interstitial H near the a-HfO2/a-In2O3 interface, 2.3 Å from interface 1 in a-In2O3, bonded to 1 O for q = +1 and to 2 In for q = -1, EF at the VBM of a-In2O3, relative to H2 molecules by HSE06 (remark: one site in one model; its depth differs with its charge; not checked against measurements) -> formation energy of the defect with charge q = -1 3.70 eV
interstitial In near a-SiO2 on a-InGaZnO4, model 2, 0.6 Å into the amorphous SiO2 from interface 1, bonded to 6 O at charge +3, bonded to 6 O at charge +1, Fermi level at the VBM of amorphous InGaZnO4, against tetragonal In by r²SCAN (remark: one site in one model; includes a wider rearrangement of the stack; not converged with the cell's size; not checked against measurements) -> formation energy of the defect with charge q = +3 -5.04 eV
CHOH adsorbed on the (131) surface of C54-phase TiSi2 with mixed Si/Ti termination (lattice parameters a < b < c) by rev-vdW-DF2 (remark: this method missed its lab check) -> formation energy referenced to gas-phase CH4, H2O and H2 0.95 eV
atomic Si adsorbed on Si-terminated TaSi2(10-12) precovered with 7.9 Si per nm², simulation cell of 1.53 nm² in the surface plane by rev-vdW-DF2 (remark: this method missed its lab check on clean surfaces) -> E_f (vs. SiH4(g), H2(g)) 0.01 eV, change in adsorbate binding energy from the clean surface (positive = weakened, negative = strengthened) 0.35 eV
Hf_Si near the o-Hf0.5Zr0.5O2(100)/a-SiO2 interface, 2.1 Å into the amorphous SiO2 from interface 2, at a site bonded to 4 O, Fermi level at the VBM of orthorhombic Hf0.5Zr0.5O2, against hcp Hf and Si by HISS (remark: one site in one model; includes a wider rearrangement of the stack; not converged with the cell's size; a hybrid's energy for a metal is a doubtful reference; not checked against measurements) -> formation energy of the defect with charge q = +1 -3.14 eV, formation energy of the defect with charge q = 0 -0.84 eV
CH2OH on the (110) surface of molybdenum precovered with 8.9 chlorine atoms per nm², simulation cell of 1.12 nm² in the surface plane by r2SCAN+rVV10//rev-vdW-DF2 (remark: the same calculation in rev-vdW-DF2 missed its lab check on clean surfaces; the layer rearranges into a higher form than its reference, and a lower one may exist) -> formation energy referenced to gas-phase CH4, H2O and H2 2.24 eV, change in adsorbate binding energy from the clean surface (positive = weakened, negative = strengthened) 1.78 eV
interstitial H near the a-La2O3/a-SiO2 interface, 4.0 Å from interface 1 in a-La2O3, bonded to 1 O for q = +2 and to 2 La for q = -1, EF at the VBM of a-La2O3, relative to H2 molecules by HSE06 (remark: one site in one model; not converged with the cell's size; its depth differs with its charge; not checked against measurements) -> formation energy of the defect with charge q = +2 -4.11 eV
SiH2CH3 adsorbed on Si-terminated PtSi(011) (axes b < a < c) precovered with 3.8 CH2CHCH2 per nm², simulation cell of 1.58 nm² in the surface plane by optB88-vdW//rev-vdW-DF2 (remark: the same calculation in rev-vdW-DF2 missed its lab check on clean surfaces) -> formation energy referenced to gas-phase CH4, SiH4 and H2 -0.49 eV, change in adsorbate binding energy from the clean surface (positive = weakened, negative = strengthened) 0.31 eV
an O vacancy near the interface of HfO2/SiO2 on Si(110), 1.9 Å into the amorphous SiO2 from interface 1, the upper (110) face of Si against SiO2, at a site bonded to 2 Si, Fermi level at the VBM of Si, against O2 molecules by HSE06 (remark: one site in one model; not checked against measurements) -> formation energy of the defect with charge q = 0 4.86 eV
BF2 adsorbed on the Rh (100) facet by RPBE//rev-vdW-DF2 (remark: the same calculation in rev-vdW-DF2 missed its lab check) -> formation energy referenced to gas-phase HF, BH3 and H2 -2.98 eV
C at an interstitial site near the interface between (0001)-oriented 4H-SiC and its Al2O3 overlayer, 4.0 Å into the amorphous Al2O3 from interface 2, the C face, (000-1), of 4H-SiC against Al2O3, bonded to 1 Al + 2 O at charge +2, bonded to 5 Al at charge -4, Fermi level at the VBM of 4H-SiC, against graphite by HSE06 (remark: one site in one model; includes a wider rearrangement of the stack; the defect moves or rebonds away from this site; its depth differs with its charge; not checked against measurements) -> formation energy of the defect with charge q = -4 13.23 eV
CH2OH(ads) on Ir(111) at a preadsorbed hfac coverage of 1.9 nm⁻², 1.61 nm² cell, hfac: hexafluoroacetylacetonate by RPBE//rev-vdW-DF2 (remark: the same calculation in rev-vdW-DF2 missed its lab check on clean surfaces) -> formation energy referenced to gas-phase CH4, H2O and H2 2.00 eV
O_i near the SiO2/Si0.75Ge0.25(110) interface, Si0.75Ge0.25 coherently strained to Si, 3.3 Å into the amorphous SiO2 from interface 1, bonded to 2 Si at charge 0, bonded to 2 Si at charge -2, Fermi level at the VBM of Si0.75Ge0.25, against O2 molecules by HSE06 (remark: one site in one model; not checked against measurements) -> formation energy of the defect with charge q = 0 -2.22 eV
fluorine incorporated in place of oxygen in an amorphous Ga-Zn-O network (Ga-to-Zn ratio of 5 to 1), O site with O–Ga bonds of 1.79, 1.88 and 1.91 Å before defect formation, εF at the CBM, μ = ½E(F2) and ½E(O2) by HSE06 (relaxed in HSE06) (remark: a learned potential made the glass; not checked against measurements; one site in one model; it settled at another place or with other bonds) -> formation energy at charge +1 0.52 eV
AlCl2 on aluminum-terminated D0₂₃-structured ZrAl3(110) by r2SCAN+rVV10//rev-vdW-DF2 (remark: the same calculation in rev-vdW-DF2 missed its lab check) -> formation energy referenced to solid Al and gas-phase HCl and H2 -3.50 eV
O vacancy near the amorphous-Al2O3/bixbyite-In2O3(001) interface, 0.0 Å into the amorphous Al2O3 from interface 2, at a site bonded to 2 Al + 2 In, Fermi level at the VBM of bixbyite In2O3, against O2 molecules by r²SCAN (remark: one site in one model; the defect moves or rebonds away from this site; not converged with the cell's size; not checked against measurements) -> formation energy of the defect with charge q = 0 4.82 eV
interstitial Cl in amorphous In-Ga-Zn oxide (In:Ga:Zn = 2:3:1), at a site where it rests at charge -1 as a chloride ion, with Cl bonded to In at 2.57 Å, In at 2.65 Å, In at 2.76 Å, Fermi level at the conduction band minimum, against ½Cl2 by HISS (remark: a learned potential made the glass; not checked against measurements; one site in one model) -> formation energy at charge -1 -1.51 eV
near-interface O interstitial in HfO2/Si(001), 0.6 Å into the Si from interface 2, the lower (001) face of Si against HfO2, bonded to 2 Si at charge 0, bonded to 1 Hf + 1 Si at charge -2, Fermi level at the VBM of Si, against O2 molecules by HSE06 (remark: one site in one model; not checked against measurements) -> formation energy of the defect with charge q = 0 -3.83 eV
a Ga vacancy near the interface of Al2O3 on In0.5Ga0.5As(110), 9.1 Å into the In0.5Ga0.5As from interface 2, the lower (110) face of In0.5Ga0.5As against Al2O3, at a site bonded to 4 As, Fermi level at the VBM of In0.5Ga0.5As, against α-Ga by HSE06 (remark: one site in one model; the defect moves or rebonds away from this site; a hybrid's energy for a metal is a doubtful reference; not checked against measurements) -> formation energy of the defect with charge q = +3 3.07 eV, formation energy of the defect with charge q = +2 3.18 eV, formation energy of the defect with charge q = +1 2.70 eV, formation energy of the defect with charge q = 0 3.52 eV
NiCl on N(CH3)2-covered, Si-terminated NiSi2(111) (N(CH3)2 coverage 3.5 nm⁻²), simulation cell of 1.15 nm² in the surface plane by RPBE//rev-vdW-DF2 (remark: the same calculation in rev-vdW-DF2 missed its lab check on clean surfaces) -> formation energy referenced to solid Ni and gas-phase HCl and H2 -0.81 eV, change in adsorbate binding energy from the clean surface (positive = weakened, negative = strengthened) 0.34 eV
Ti(NH2)Cp2 adsorbed on N/Ti-terminated TiN(100) by r2SCAN+rVV10//rev-vdW-DF2 (remark: the same calculation in rev-vdW-DF2 missed its lab check) -> E_form using solid Ti and CH4, NH3 and H2 gases as references 8.89 eV
Ga vacancy near the GaAs(110)/HfO2 interface, 3.3 Å into the GaAs from interface 2, the lower (110) face of GaAs against HfO2, at a site bonded to 4 As, Fermi level at the VBM of GaAs, against α-Ga by HISS (remark: one site in one model; the defect moves or rebonds away from this site; a hybrid's energy for a metal is a doubtful reference; not checked against measurements) -> formation energy of the defect with charge q = +1 3.18 eV
Al(iPr-amd)(C2H5) adsorbed on Al-terminated NiAl(100), iPr-amd: N,N'-diisopropylacetamidinate by r2SCAN+rVV10//rev-vdW-DF2 (remark: the same calculation in rev-vdW-DF2 missed its lab check) -> E_form using solid Al and CH4, NH3 and H2 gases as references 5.46 eV
H_ad on the Al-terminated Al3Ta(110) slab already carrying 10.0 C adatoms per nm², simulation cell of 1.4 nm² in the surface plane by r2SCAN+rVV10//rev-vdW-DF2 (remark: the same calculation in rev-vdW-DF2 missed its lab check on clean surfaces; the surface itself rearranges; the layer rearranges into a lower form than its reference; may include a further rebuilding of the surface) -> H2(g)-referenced formation energy -0.52 eV, change in adsorbate binding energy from the clean surface (positive = weakened, negative = strengthened) -0.57 eV